DFT results

monoclinic CdZn5STe3Se2 (No. 8) by HSE06 → calculated Eg 1.7 eV